the reaction SiH3Br* → SiH3* + Br* on Mo(110) by optB88-vdW//rev-vdW-DF2 (remark: the same calculation in rev-vdW-DF2 missed its lab check; it probably has a faster way to split; no saddle, as the path falls straight to the products) → energy of the proposed path's top above the adsorbed reactant 0.04 eV, energy of the proposed path's top relative to the gas-phase reactant -2.33 eV
Mg on Ga's site with added H near the interface of amorphous SiO2 on amorphous InGaZnO4 (model 2), 3.9 Å into the amorphous InGaZnO4 from interface 1 by DFT-HSE06 (remark: one site in one model) → net spin moment (charge state +2) 0.00 μB
Sr-doped m-HfO2 (P21/c), 3.12 cat% Sr, with 1.56% compensating O vacancies, in-plane lattice fixed to the polar phase's (001) plane at -3% biaxial strain, most stable orientation of this phase, one Hf31SrO63 special quasirandom structure by r²SCAN+rVV10 → mean Born effective charge of Sr 2.71 e, mean Born effective charge of Hf 5.13 e, mean Born effective charge of O -2.57 e
gas-phase reaction PH2(tBu) → PH2 + tBu by a collision-limit estimate on ωB97M-V//PBE0-D3(BJ) (remark: not checked against measurements) → log10 of an upper bound on the high-pressure rate constant in s⁻¹ (200 °C) -11.2, log10 of an upper bound on the high-pressure rate constant in s⁻¹ (300 °C) -5.9, log10 of an upper bound on the high-pressure rate constant in s⁻¹ (400 °C) -2.2
In2O3 in the Ia-3 structure with 2.08% substitution of O by H (9.5×10²⁰ cm⁻³), periodic dopants in the neutral charge state, lattice vectors of the r2SCAN-relaxed undoped host, spin-orbit effects omitted by DFT-r2SCAN (remark: not checked against measurements) → computed band gap of the undoped host 1.647 eV
aqueous conversion of [Co(NO3)(OH)(H2O)4] (octahedral, quartet, ligand bound by 1 O) to [Co(NO3)(OH)(H2O)2] (trigonal bipyramidal, quartet, ligand bound by 2 O), balanced by liquid water; ligand, in any protonation state: nitrate by LC-ωPBE-D3(BJ)/SMD//B3LYP-D4 with no outer waters (remark: not checked against measurements) → standard Gibbs energy change at 25 °C -14.5 kJ/mol
Σ5 (430)/(100)[001] asymmetric tilt grain boundary in diamond-cubic Ge by DFT-HSE06 (remark: not checked against measurements) → grain boundary energy 0.354 J/m²
hydrogen interstitial (H_i) in a-In-Ga-Zn-O with In:Ga:Zn = 2:1:1 by DD-PBE0 (remark: a learned potential made the glass; not checked against measurements; some of its traps are shallow in r2SCAN, and may ionise in a larger cell) → standard deviation over sites of the transition level (+1/-1) 0.29 eV, standard deviation over sites of the transition level (+1/-1, after any downhill hop at each charge) 0.29 eV
amorphous SiCN:H with a hydrogen content of 39 at.% (simulation cell Si36N22C28H54), reaction Si-H + HCl → Si-Cl + H2 of one molecule with one Si-H bond, local environment of one 1.49 Å bond selected for an energetically low transition state: target Si linked to 1 H, 1 N and 2 C, outgoing H to 1 Si by transition-state theory on r²SCAN+rVV10 (remark: not checked against measurements; the glass is a bond-switching model; may be several orders of magnitude too high; no tunnelling or back reaction) → log10 of the rate constant in s⁻¹ (once the molecule is beside the bond, 25 °C) -5.8, log10 of the rate per bond in s⁻¹ (in equilibrium with the gas at 1 bar, 25 °C) -6.4
gas-phase dissociation BMe3(AsH3)⁺ → BMe3 + AsH3⁺ by ωB97M-V//ωB97X-D3(BJ) (remark: not checked against measurements) → dissociation energy at 0 K 0.74 eV
gaseous Si(NMe2)2(OMe), name: bis(dimethylamido)(methoxo)silicon by binary-encounter-Bethe (BEB) theory on Hartree-Fock orbitals with an ωB97M-V threshold (remark: not checked against measurements) → total electron-impact ionization cross section at 8 eV 0.233 Å², total electron-impact ionization cross section at 10 eV 0.643 Å², total electron-impact ionization cross section at 12 eV 1.39 Å², total electron-impact ionization cross section at 15 eV 3.02 Å², total electron-impact ionization cross section at 20 eV 7.48 Å², total electron-impact ionization cross section at 30 eV 14.7 Å²
gas-phase protolysis Ti(N(CH3)2)4 + HCl → Ti(N(CH3)2)3Cl + HN(CH3)2 by collision theory for hard spheres 5 Å across (remark: not checked against measurements; no saddle was found, and the real rate may be far lower; a second search found a slower path, over a saddle) → log10 of an upper bound on the rate constant in cm³ molecule⁻¹ s⁻¹ (100 °C, high-pressure limit) -9.4, log10 of an upper bound on the rate constant in cm³ molecule⁻¹ s⁻¹ (200 °C, high-pressure limit) -9.4, log10 of an upper bound on the rate constant in cm³ molecule⁻¹ s⁻¹ (300 °C, high-pressure limit) -9.3, log10 of an upper bound on the rate constant in cm³ molecule⁻¹ s⁻¹ (400 °C, high-pressure limit) -9.3